Formula; Symmetry; Functional; ΔE_mix vs. P4/nmm KAgSe and P4/nmm KLiSe [meV per atom]
K4Li3AgSe4; I-42m; DFT (LDA); -5.779